Relaxed structures from a DFT study of Ga on P's site at the P core of the 90° Shockley partial in InP (F-43m)

They can include metastable forms and reference structures, such as a clean host or a free molecule. Learned potentials proposed many of the starting structures, and made any amorphous part.

The defect in the dipole's cell (GaIn288P287), relaxed in r2SCAN:
576
Lattice="20.4103 -20.5032 0.021 22.9027 20.5032 -0.0398 0 0 16.707" pbc="T T T"
P 11.421 -10.655 0.026
In 30.719 -6.472 0.027
In 8.95 -6.362 0.018
P 37.698 -3.931 0.042
P 8.848 -3.809 0.016
In 3.951 -2.978 0.011
In 1.098 0.426 0.007
In 8.18 0.399 0.033
P 36.878 2.944 0.005
In 17.377 3.897 -0.013
In 39.294 3.859 -0.019
P 17.44 6.441 0.003
P 24.598 6.426 -0.008
P 31.883 6.387 0.047
In 19.829 7.282 -0.006
In 27.015 7.281 -0.001
In 34.31 7.267 0
P 12.657 9.755 0.001
P 19.836 9.833 0.011
P 27.049 9.841 -0.001
In 15.039 10.618 0.042
In 22.23 10.697 -0.004
In 29.469 10.696 0.013
P 22.172 13.255 -0.003
P 29.436 13.257 -0.008
In 17.383 14.021 0.017
In 24.577 14.111 -0.013
P 24.438 16.666 -0.031
In 19.641 17.494 -0.008
P 30.849 -3.896 0.096
P 3.522 -0.441 0.068
In 31.867 3.813 0.127
P 14.999 13.17 0.103
In 14.548 0.584 0.187
In 33.237 -3.103 0.39
P 33.949 -0.614 0.941
In 12.057 0.585 1.455
P 36.022 -0.623 1.773
P 12.759 -3.719 1.922
In 12.678 -6.295 2.027
P 27.247 -3.867 2.031
In 22.578 -2.973 2.02
In 15.289 -2.933 2.045
P 30.059 -0.48 1.989
P 22.958 -0.427 2.032
In 25.396 0.439 1.959
P 11.427 3.027 2.008
P 25.713 2.99 2.045
In 6.753 3.89 2.028
In 13.79 3.924 2.044
In 9.066 7.27 2.023
P 17.621 -17.504 2.099
In 20.033 -16.647 2.099
P 19.913 -14.094 2.093
P 27.082 -14.067 2.06
In 15.033 -13.26 2.101
In 22.321 -13.242 2.087
P 15.042 -10.681 2.093
P 22.291 -10.685 2.081
P 29.452 -10.691 2.069
In 31.865 -9.919 2.092
In 10.217 -9.753 2.12
In 17.472 -9.821 2.09
In 24.691 -9.824 2.078
P 31.855 -7.379 2.107
P 17.532 -7.255 2.089
P 24.732 -7.268 2.07
P 10.234 -7.169 2.104
In 19.961 -6.402 2.075
In 27.134 -6.429 2.069
P 5.21 -3.81 2.113
P 20.14 -3.842 2.064
In 29.627 -3.018 2.109
In 7.639 -2.915 2.143
P 15.913 -0.447 2.106
In 4.775 0.428 2.133
In 18.283 0.425 2.093
In 40.843 0.451 2.054
P 4.387 2.974 2.071
P 18.509 2.982 2.074
In 35.544 3.729 2.092
In 28.158 3.848 2.065
In 20.899 3.856 2.073
P 35.509 6.326 2.074
P 21.003 6.414 2.084
P 28.24 6.413 2.081
P 13.846 6.456 2.086
In 16.246 7.256 2.094
In 23.401 7.287 2.081
In 30.673 7.259 2.139
P 16.244 9.803 2.125
P 23.43 9.847 2.088
P 30.705 9.838 2.102
In 18.632 10.66 2.105
In 25.838 10.712 2.084
P 18.577 13.214 2.116
P 25.801 13.272 2.081
In 20.963 14.086 2.093
In 28.221 14.135 2.083
P 20.831 16.643 2.085
In 23.218 17.512 2.065
P 22.834 20.058 2.054
In 34.231 -6.549 2.247
In 36.539 -3.135 2.154
P 7.228 -0.378 2.251
P 33.032 2.897 2.257
P 34.208 -4.011 2.502
In 32.356 0.428 2.668
P 12.323 -0.424 3.848
In 28.827 0.448 4.015
In 37.084 0.43 4.022
P 13.868 -7.18 4.147
P 30.659 -4.077 4.144
P 23.688 -3.85 4.132
In 18.92 -2.968 4.146
In 26.086 -2.984 4.108
In 11.65 -2.887 4.083
P 26.448 -0.436 4.103
P 39.559 -0.439 4.071
P 14.931 2.957 4.113
P 7.874 3.099 4.138
In 39.286 3.841 4.141
In 10.267 3.928 4.106
In 24.504 3.859 4.136
P 10.257 6.47 4.113
P 21.223 -17.52 4.187
In 23.625 -16.663 4.184
P 16.276 -14.103 4.183
P 23.505 -14.109 4.176
In 25.902 -13.257 4.166
In 18.698 -13.247 4.178
P 11.424 -10.673 4.197
P 18.68 -10.688 4.173
P 25.856 -10.704 4.165
In 28.253 -9.881 4.16
In 13.839 -9.763 4.172
In 21.094 -9.833 4.168
P 21.146 -7.275 4.161
P 28.251 -7.337 4.163
In 30.663 -6.603 4.192
In 16.322 -6.366 4.173
In 23.551 -6.408 4.153
In 9.031 -6.229 4.196
P 16.449 -3.804 4.172
P 9.066 -3.626 4.199
In 3.925 -2.989 4.195
P 3.528 -0.447 4.178
P 19.371 -0.436 4.217
In 1.125 0.432 4.16
In 14.722 0.388 4.185
In 21.798 0.434 4.153
P 22.09 2.986 4.151
P 29.353 2.967 4.172
P 36.846 2.974 4.163
In 17.315 3.827 4.157
P 17.41 6.387 4.182
P 24.614 6.424 4.158
P 31.878 6.365 4.247
In 19.802 7.25 4.175
In 34.311 7.244 4.169
In 12.654 7.274 4.168
In 27.026 7.306 4.159
P 12.643 9.813 4.179
P 19.823 9.807 4.19
P 27.074 9.871 4.166
In 15.049 10.604 4.224
In 22.217 10.681 4.18
In 29.499 10.749 4.179
P 22.163 13.239 4.183
P 29.506 13.327 4.164
In 17.388 14.039 4.215
In 24.565 14.099 4.17
P 24.419 16.653 4.164
In 19.637 17.526 4.168
P 37.707 -3.907 4.261
In 31.846 3.787 4.337
P 15.024 13.144 4.293
In 8.356 0.581 4.378
In 32.927 -3.125 4.55
P 32.242 -0.627 5.134
In 10.844 0.577 5.644
P 30.155 -0.619 5.928
In 24.677 -9.836 6.249
P 17.535 -7.257 6.249
P 24.706 -7.281 6.247
In 27.107 -6.453 6.249
In 19.959 -6.408 6.248
P 20.105 -3.852 6.233
P 27.174 -3.898 6.209
In 29.56 -3.119 6.175
In 22.521 -2.976 6.221
P 36.104 -0.508 6.156
P 22.956 -0.438 6.24
In 40.805 0.43 6.164
In 25.358 0.467 6.22
P 11.433 3.024 6.167
P 18.49 2.972 6.248
P 25.689 3.013 6.237
In 13.826 3.836 6.214
In 20.895 3.836 6.24
In 28.117 3.895 6.219
P 13.842 6.391 6.229
In 9.066 7.264 6.213
In 23.403 7.268 6.249
In 28.212 14.111 6.247
P 22.834 20.072 6.203
P 17.593 -17.52 6.273
In 20.013 -16.664 6.272
P 19.899 -14.107 6.27
P 27.08 -14.074 6.268
In 22.309 -13.255 6.264
In 15.072 -13.22 6.271
P 15.055 -10.655 6.256
P 22.277 -10.696 6.26
P 29.448 -10.692 6.252
In 31.851 -9.887 6.288
In 10.22 -9.756 6.283
In 17.482 -9.815 6.26
P 31.834 -7.345 6.311
P 10.236 -7.171 6.279
In 12.679 -6.297 6.261
P 5.194 -3.841 6.27
P 12.753 -3.715 6.264
In 36.486 -3.059 6.325
In 7.61 -2.921 6.265
In 15.266 -2.919 6.289
P 6.985 -0.436 6.312
In 4.617 0.422 6.3
In 18.13 0.425 6.295
P 4.378 2.979 6.258
In 35.633 3.846 6.292
In 6.754 3.88 6.254
P 21.001 6.398 6.257
P 28.227 6.449 6.253
P 35.556 6.407 6.261
In 16.229 7.24 6.273
In 30.661 7.287 6.306
P 16.237 9.791 6.313
P 23.431 9.828 6.262
P 30.701 9.858 6.273
In 18.627 10.647 6.28
In 25.839 10.692 6.258
P 18.578 13.201 6.299
P 25.795 13.25 6.254
In 20.957 14.095 6.271
P 20.801 16.654 6.275
In 23.196 17.522 6.253
In 34.223 -6.539 6.391
P 15.67 -0.383 6.408
P 33.212 2.947 6.436
P 34.174 -3.994 6.554
In 33.827 0.467 6.836
P 10.572 -0.442 8.022
In 29.106 0.507 8.133
P 26.642 -0.426 8.229
In 37.334 0.388 8.198
In 25.892 -13.211 8.34
P 25.87 -10.662 8.339
In 21.09 -9.828 8.348
In 28.275 -9.831 8.336
P 21.139 -7.267 8.344
P 28.297 -7.276 8.336
P 13.902 -7.226 8.326
In 16.345 -6.396 8.344
In 23.548 -6.405 8.338
P 30.745 -3.857 8.273
P 16.5 -3.844 8.338
P 23.676 -3.842 8.312
In 18.948 -2.989 8.341
In 26.073 -2.957 8.283
In 11.276 -2.906 8.255
P 19.373 -0.455 8.334
P 39.721 -0.459 8.295
In 21.776 0.437 8.314
P 7.93 2.971 8.318
P 22.078 2.987 8.334
P 29.382 3.038 8.281
P 15.006 3.093 8.328
In 39.282 3.849 8.333
In 10.293 3.875 8.267
In 17.379 3.893 8.341
In 24.492 3.868 8.33
P 10.255 6.419 8.289
P 24.6 6.424 8.345
In 12.66 7.215 8.314
In 19.832 7.278 8.349
In 34.31 7.267 8.35
P 12.653 9.753 8.321
P 29.439 13.256 8.344
In 24.578 14.107 8.344
P 24.442 16.662 8.331
P 21.211 -17.524 8.362
In 23.611 -16.663 8.362
P 16.275 -14.094 8.365
P 23.507 -14.104 8.353
In 18.697 -13.241 8.36
P 11.42 -10.655 8.378
P 18.674 -10.68 8.354
In 13.849 -9.793 8.352
In 8.952 -6.362 8.371
In 30.689 -6.429 8.389
P 37.609 -3.928 8.444
P 8.853 -3.809 8.368
In 3.954 -2.979 8.367
P 3.521 -0.443 8.421
In 1.096 0.425 8.364
In 8.181 0.398 8.385
P 36.867 2.928 8.361
P 17.443 6.437 8.358
P 31.883 6.388 8.392
In 27.016 7.281 8.352
P 19.838 9.83 8.367
P 27.051 9.84 8.352
In 15.03 10.625 8.399
In 22.232 10.693 8.352
In 29.471 10.695 8.366
P 22.174 13.25 8.355
In 17.363 14.027 8.379
In 19.575 17.485 8.37
In 14.55 0.58 8.54
In 31.862 3.814 8.459
P 14.978 13.179 8.478
In 33.124 -3.097 8.701
P 33.901 -0.619 9.267
In 12.058 0.585 9.807
P 35.962 -0.646 10.125
P 27.22 -3.851 10.346
P 12.761 -3.718 10.277
In 29.601 -2.924 10.314
P 30.024 -0.395 10.296
In 25.397 0.446 10.321
P 19.909 -14.097 10.445
P 27.074 -14.08 10.412
In 22.317 -13.245 10.439
P 15.042 -10.68 10.447
P 22.286 -10.687 10.432
P 29.442 -10.72 10.411
In 31.857 -9.963 10.421
In 17.471 -9.822 10.445
In 24.686 -9.825 10.43
P 31.82 -7.44 10.433
P 17.529 -7.256 10.447
P 24.731 -7.268 10.421
In 19.957 -6.404 10.438
In 27.133 -6.417 10.421
In 12.679 -6.294 10.381
P 20.125 -3.844 10.442
In 22.556 -2.972 10.424
In 15.291 -2.932 10.404
P 22.958 -0.428 10.396
In 18.286 0.422 10.45
In 40.829 0.445 10.405
P 4.383 2.968 10.424
P 11.426 3.026 10.359
P 18.511 2.979 10.429
P 25.716 2.996 10.405
In 35.543 3.739 10.44
In 28.164 3.846 10.415
In 6.75 3.879 10.38
In 13.789 3.926 10.393
In 20.903 3.852 10.427
P 35.509 6.333 10.427
P 21.006 6.41 10.438
P 28.242 6.412 10.434
P 13.842 6.458 10.429
In 9.06 7.247 10.369
In 16.243 7.256 10.445
In 23.404 7.282 10.436
P 23.434 9.842 10.442
In 25.843 10.706 10.44
P 25.806 13.266 10.435
In 20.956 14.081 10.446
In 28.224 14.132 10.436
P 20.814 16.637 10.434
In 23.204 17.51 10.415
P 22.823 20.055 10.406
P 17.616 -17.509 10.45
In 20.029 -16.651 10.451
In 15.034 -13.258 10.454
In 10.217 -9.752 10.472
P 10.235 -7.168 10.458
P 5.216 -3.813 10.465
In 36.349 -3.172 10.548
In 7.643 -2.916 10.495
P 15.914 -0.446 10.463
In 4.775 0.423 10.485
In 30.677 7.256 10.49
P 16.239 9.802 10.477
P 30.707 9.835 10.454
In 18.628 10.658 10.456
P 18.571 13.211 10.468
In 34.163 -6.55 10.611
P 7.23 -0.38 10.603
P 33.03 2.925 10.599
P 33.926 -4.007 10.924
In 32.325 0.471 10.969
P 12.322 -0.422 12.201
Ga 30.576 -4.19 12.253
In 11.649 -2.886 12.437
P 39.54 -0.437 12.423
In 37.063 0.434 12.365
In 28.819 0.457 12.363
P 21.217 -17.526 12.538
In 23.619 -16.674 12.537
P 16.277 -14.1 12.536
P 23.493 -14.122 12.528
In 25.889 -13.281 12.519
In 18.7 -13.245 12.532
P 18.685 -10.685 12.527
P 25.833 -10.735 12.515
In 28.234 -9.941 12.505
In 13.84 -9.759 12.526
In 21.1 -9.83 12.523
P 28.227 -7.416 12.494
P 21.159 -7.27 12.518
P 13.869 -7.177 12.503
In 16.322 -6.363 12.531
In 23.567 -6.403 12.509
In 9.031 -6.23 12.55
P 16.448 -3.801 12.535
P 23.747 -3.847 12.507
In 3.928 -2.991 12.543
In 18.918 -2.966 12.52
In 26.167 -2.996 12.475
P 3.527 -0.45 12.529
P 26.453 -0.439 12.463
In 1.122 0.428 12.509
In 14.72 0.392 12.538
In 21.801 0.437 12.514
P 14.927 2.963 12.467
P 22.093 2.989 12.509
P 29.358 2.974 12.53
P 36.842 2.979 12.512
P 7.872 3.094 12.491
In 17.313 3.827 12.509
In 39.285 3.842 12.49
In 10.266 3.922 12.459
In 24.508 3.861 12.496
P 17.407 6.386 12.532
P 24.617 6.424 12.516
P 10.254 6.463 12.465
In 19.8 7.247 12.525
In 12.653 7.264 12.518
In 27.033 7.296 12.519
In 34.313 7.252 12.522
P 12.636 9.801 12.524
P 19.823 9.804 12.538
P 27.078 9.863 12.523
In 22.217 10.677 12.531
In 29.501 10.745 12.533
P 22.165 13.234 12.531
P 29.507 13.324 12.518
In 24.567 14.096 12.52
P 24.423 16.65 12.505
In 19.595 17.524 12.495
P 11.425 -10.666 12.551
In 30.644 -6.692 12.557
P 37.653 -3.914 12.588
P 9.066 -3.627 12.553
P 19.373 -0.434 12.577
P 31.881 6.37 12.603
In 15.038 10.605 12.571
P 15.006 13.148 12.631
In 17.374 14.031 12.563
In 8.356 0.577 12.732
In 31.852 3.792 12.696
In 32.802 -2.979 13.122
P 32.245 -0.459 13.504
In 10.843 0.577 14
P 30.189 -0.543 14.297
P 27.439 -3.915 14.495
P 36.113 -0.494 14.519
In 40.809 0.434 14.508
P 11.431 3.025 14.524
P 17.594 -17.516 14.622
In 20.015 -16.66 14.624
P 19.903 -14.102 14.624
P 27.077 -14.081 14.622
In 22.313 -13.25 14.619
In 15.082 -13.208 14.625
P 22.287 -10.69 14.614
P 29.448 -10.708 14.605
P 15.062 -10.644 14.61
In 10.22 -9.756 14.639
In 17.491 -9.808 14.614
In 24.69 -9.829 14.601
P 24.741 -7.27 14.597
P 10.234 -7.171 14.635
P 17.546 -7.25 14.603
In 27.158 -6.47 14.582
In 19.972 -6.401 14.603
In 12.677 -6.296 14.615
P 5.193 -3.842 14.622
P 20.137 -3.846 14.593
P 12.748 -3.713 14.619
In 29.887 -3.087 14.631
In 22.565 -2.979 14.585
In 7.608 -2.922 14.619
In 15.258 -2.915 14.645
P 22.966 -0.436 14.599
In 18.126 0.43 14.649
In 25.368 0.466 14.577
P 4.375 2.975 14.611
P 18.487 2.976 14.601
P 25.695 3.011 14.597
In 13.822 3.841 14.57
In 20.891 3.841 14.593
In 6.752 3.873 14.608
In 28.128 3.877 14.59
In 35.652 3.874 14.645
P 13.835 6.397 14.59
P 20.999 6.402 14.61
P 28.232 6.435 14.616
P 35.565 6.429 14.614
In 16.226 7.239 14.623
In 9.064 7.252 14.569
In 23.401 7.27 14.603
P 23.43 9.831 14.615
P 30.701 9.856 14.629
In 18.626 10.643 14.627
In 25.839 10.691 14.61
P 18.582 13.196 14.638
P 25.795 13.25 14.606
In 20.959 14.094 14.614
In 28.211 14.11 14.6
P 20.807 16.654 14.586
In 23.201 17.522 14.587
P 22.837 20.072 14.553
In 31.861 -9.934 14.656
P 31.848 -7.406 14.671
In 34.214 -6.546 14.737
In 36.513 -3.04 14.679
P 6.984 -0.436 14.667
In 4.615 0.419 14.652
In 30.663 7.285 14.665
P 16.234 9.79 14.656
P 15.667 -0.379 14.761
P 33.233 2.989 14.806
P 34.21 -3.993 14.929
In 33.865 0.525 15.242
P 10.57 -0.441 16.378
In 37.367 0.411 16.544
In 29.124 0.476 16.542
P 23.793 -3.837 16.643
In 26.234 -2.986 16.583
In 11.271 -2.906 16.61
P 39.747 -0.453 16.647
P 26.664 -0.435 16.581
In 10.293 3.878 16.625
P 21.212 -17.522 16.714
In 23.611 -16.661 16.715
P 16.283 -14.085 16.718
P 23.509 -14.102 16.707
In 18.705 -13.234 16.714
In 25.894 -13.209 16.693
P 18.684 -10.672 16.707
P 25.876 -10.659 16.694
In 13.85 -9.792 16.706
In 21.101 -9.82 16.701
In 28.283 -9.836 16.689
P 21.161 -7.258 16.695
P 28.314 -7.279 16.696
P 13.903 -7.224 16.678
In 16.346 -6.394 16.695
In 23.575 -6.398 16.682
P 16.501 -3.842 16.687
In 18.948 -2.986 16.684
P 19.372 -0.451 16.685
In 21.772 0.444 16.662
P 7.93 2.973 16.674
P 22.075 2.993 16.686
P 29.393 3.011 16.662
P 15.004 3.096 16.683
In 24.489 3.871 16.683
P 10.255 6.424 16.651
In 12.661 7.217 16.684
